Calculated properties

an O vacancy with added NH near the a-SiO2/a-InGaZnO4 interface (2.2 angstroms inside the InGaZnO4 (amorphous) from interface 1) was studied in HSE06 (remark: one site in one model; a metastable level; the glass itself may hold the carrier; includes a wider rearrangement of the stack; this method missed its lab check), where its +2/+1 CTL referenced to the VBM of amorphous InGaZnO4 equals 2.05 eV.

Within HSE06, V_Ga close to the interface of amorphous Al2O3 deposited on amorphous InGaZnO4 (2.2 angstroms inside the InGaZnO4 (amorphous) from interface 1) (remark: one site in one model; the glass itself may hold the carrier; includes a wider rearrangement of the stack; this method missed its lab check) is found to have a +1/0 CTL referenced to the VBM of amorphous InGaZnO4 of 1.65 eV.